DFT results

compound	space group	system	functional	calculated band-gap energy [eV]
AuRhS<sub>2</sub>	P6<sub>3</sub>/mmc, no. 194	-	PBEsol	0.6
Sc<sub>3</sub>C<sub>2</sub>Ge	P6<sub>3</sub>/mmc, no. 194	-1.5% biaxial strain in the (11-20) plane	r2SCAN	0.0